DFT results

Compound	System	Theory	e²Qq/h (¹⁴N) [MHz]	Local spin population from Voronoi analysis [electrons]
beta-Si<sub>3</sub>N<sub>4</sub>	vacancy on the silicon sublattice, charge 0, spin 1, about Cs symmetry, nucleus: N with 1 N at 1.50 Å and 2 Si at 1.73 to 1.77 Å, part of the defect, 3.86 Å from the atom with the most spin	r2SCAN on HSE06 geometries	6.98	-0.001